## CsAu3Se2 (P-3m1), on the lattice of CsAu3Te2
WC results
theoretical band gap E$_g$: 2.65 eV

## monoclinic AsTe$_2$ (C2/m)
r2SCAN+D3(BJ) results
first-shell ⟨d⟩ at the Te site: 2.739 angstrom